Computed values

Formula & Symmetry & System & Functional & Remark & Result \\
\hline
isolated Na⁰–Tl⁰ atom pair & - & lowest electronic state found & scalar-relativistic r²SCAN & - & energy of the second-lowest electron configuration found relative to the lowest at r = 0.9 Å 0.28 eV; energy of the second-lowest electron configuration found relative to the lowest at r = 1 Å 0.11 eV; energy of the second-lowest electron configuration found relative to the lowest at r = 1.1 Å 0.87 eV; energy of the second-lowest electron configuration found relative to the lowest at r = 1.2 Å 0.65 eV; energy of the second-lowest electron configuration found relative to the lowest at r = 1.3 Å 0.51 eV; energy of the second-lowest electron configuration found relative to the lowest at r = 1.4 Å 0.41 eV \\
C & Fd-3m & Zn_i, charge +2, no free-carrier scattering, 1e20 defects/cm³, 300 K, relaxation-time approximation & HSE06 (partly with r²SCAN force constants) + T-matrix and Boltzmann transport & the same calculation in r2SCAN missed its lab check on dopants that give free carriers; may not be converged in the phonon mesh; from a small supercell, whose images affect the defect strongly & phonon frequency at 50% cumulative lattice thermal conductivity 8.1 THz; MFP at the 50% point of the phonon thermal conductivity accumulation function 220 nm \\
Ir & Fm-3m & freestanding 0.44 nm (111) film, 2 atomic layers & PBEsol + non-self-consistent spin-orbit coupling on rescaled r²SCAN geometries & - & N(EF) 1.46 states/(eV atom) \\
amorphous In-Ga-Zn oxide (In:Ga:Zn = 5:1:6) & - & O atom (bonded to 4 In at 2.13 to 2.23 Å), defect-free, quenched sample 1 & HSE06 on r²SCAN geometries & such values missed their lab check; a learned potential made the glass & ¹⁷O quadrupole coupling C_Q (eQV_zz/h) 2.22 MHz \\
amorphous HfO2 with 6.7 OH per nm² & - & WF6 adsorbed, 1.19 nm² cell, gas at 10 Pa & transition-state theory on optB88-vdW//r²SCAN+rVV10 & not checked against measurements; includes a rearrangement of the surface; one patch of a glass that a learned potential made & log10(equilibrium coverage) of the molecularly adsorbed species at 250 °C, as a fraction of sites and with reactions neglected 0.0 \\
a-InGaZnO4 (cooling rate 270 K/ps) & - & In atom (bonded to 5 O; to 6 O without the defect; 2.64 Å from the defect) at interstitial H (charge -1; as H on metal; nearest metals Ga at 1.5 Å, Zn at 2.5 Å, In at 2.6 Å, Zn at 2.9 Å and In at 3.3 Å) & DFT-r2SCAN & such values missed their lab check, which had only other elements; a learned potential made the glass; usually not the lowest form at this charge & C_Q (e²qQ/h) of ¹¹⁵In 272 MHz; electric field gradient asymmetry parameter 0.40 \\
ligand-loss step (cyclo[CCHCHCHCH])Rh(COD)(ad) → cyclo[CCHCHCHCH](ad) + Rh(COD)(ad) on the (111) facet of Rh & - & cod: 1,5-cyclooctadiene & harmonic transition-state theory on RPBE//rev-vdW-DF2 & - & log10(k1/s⁻¹), forward step, T = 200 °C 7.6; log10(k1/s⁻¹), forward step, T = 300 °C 8.6; log10(k1/s⁻¹), forward step, T = 400 °C 9.2; log10 of the reverse rate constant in s⁻¹ at 300 °C, per site at unit coverages 10.8 \\
the reaction TiF2* + H* → TiF* + HF* on Al-terminated γ-TiAl(110) & - & - & r²SCAN+rVV10//rev-vdW-DF2 & the same calculation in rev-vdW-DF2 missed its lab check; the energy of spin polarization is rev-vdW-DF2's; the saddle is only one stage's, and another may be higher; DFT didn't follow the whole path; the slab's lower magnetic state isn't used & reaction barrier referenced to the separately adsorbed reactants 2.96 eV \\
amorphous Al2O3 with 7.2 OH per nm² & - & reaction [CH3O3S]* + MoO2Cl2 → Cl* + [CH3O3S]MoO2Cl at a full inhibitor layer of methanesulfonic acid (bound by MeSO3H + OH* → CH3SO3* + H2O; 3.6 per nm²), 1.11 nm² cell, gas at 10 Pa & transition-state theory on optB88-vdW//r²SCAN+rVV10 & not checked against measurements; from a constrained structure, not a true saddle; one patch of a glass that a learned potential made; the slab has a lower form; the true top may be higher; with estimated vibrations & Arrhenius parameter Ea for the rate constant from the adsorbed state at 400 °C 0.98 eV; common logarithm of the forward reaction rate coefficient (per second, from the adsorbed state) at 400 °C 5.9; log10 γ (γ = reaction probability per collision) at 400 °C -6.4 \\
adsorbate-free β-Si3N4(0001) & - & F atom (in F4W; bonded to W; one of 3 alike) of reacted WF6 (split into F4W (on N and Si) and 2 × F (on Si)), coverage 0.67 per nm² & PBEsol ΔSCF on r²SCAN+rVV10 geometries & not checked against measurements; the surface is metastable, as it has a lower form; other products may be lower; less sure, as electrons probably drifted into a level that the hole pulls down & F 1s core-electron binding energy shift (ΔCEBE) relative to F bound to W in an isolated WF6 molecule -1.14 eV \\
amorphous InGaZnO_x (In/Ga/Zn molar ratio 2/1/1) & - & O atom (bonded to 2 Ga and 1 Zn at 1.89 to 1.93 Å), defect-free, quenched sample 6 & r²SCAN with semicore states & such values missed their lab check; a learned potential made the glass & ¹⁷O quadrupole coupling C_Q (eQV_zz/h) 4.87 MHz \\
gas-phase dissociation HtBu-amd → (CH3)2CNHC(CH3)NC(CH3)3 + CH3 & - & parent molecule: N,N'-di-tert-butylacetamidine & ωB97M-V//ωB97X-D3(BJ) & not checked against measurements & BDE at 0 K 3.53 eV \\
free-standing Hf0.5Zr0.5O2 slab (parent phase: polar orthorhombic Pca21, orientation: (100), cation layers: 6) & - & polar axis c, Hf and Zr in alternate planes, 1×2 cell, bare, doped with 2 N for O and 1 O vacancy per 51 Å² cell, dopants in the middle layers & one-shot HSE06 on r²SCAN+rVV10 orbitals and geometries & not checked against measurements; the doped film is only metastable & energy to dissolve nitrogen, consuming NH3 and producing H2O 3.021 eV per N \\
the third transition state in the aqueous cleavage of the Mo-O bond of MoO2(OH)-OMoO2OH (a cluster model of MoO3) by HCl & - & 3 further explicit waters, etchant at 1 mol/L, its parts already together, a path on which the metal first binds the new group; at this point: Mo-O breaks & ωB97M-V/SMD//B3LYP-D4 & - & Mo-O Wiberg bond order (bond to the leaving group) 0.05; intrinsic atomic orbital partial charge on the central molybdenum atom 1.77 e; q_IAO(leaving O) -0.83 e \\
fluorinated anatase TiO2(101), with 10.3 F per nm² & - & reaction Ti(hfac)3* + F* → Ti vacancy + TiF(hfac)3(g) at a top Ti atom (originally bonded to 4 O and 2 F), 1.16 nm² cell & r²SCAN+rVV10 & not checked against measurements; a state may be metastable; crowded by its periodic images; the last uptake includes an O atom's return to its site & energy change on desorption of the etch product 2.56 eV \\
a-In-Zn-O (cation ratio In:Zn = 1:1) & - & Zn atom (bonded to 4 O; 3.26 Å from the defect) at an O vacancy (charge +2; the missing O was bonded to 2 In and 1 Zn; nearest metals In at 2.0 Å, In at 2.1 Å, Zn at 2.8 Å, Zn at 3.3 Å and Zn at 3.5 Å) & DFT-r2SCAN & such values missed their lab check; a learned potential made the glass; the sign means little, as η is near 1 & electric quadrupole interaction constant C_Q(⁶⁷Zn) 17.6 MHz; electric field gradient asymmetry parameter 0.98 \\